{"formula": "Zr0.75Ti0.25Si", "sg": "Pnma", "case": "random alloy", "xc": "r2SCAN", "mixing enthalpy ΔH_mix [meV/atom]": 27.4, "regular solution parameter Ω [eV per shared site]": 0.292, "theoretical density [g/cc]": 5.30, "volume in excess of the Vegard's law prediction [%]": 0.6}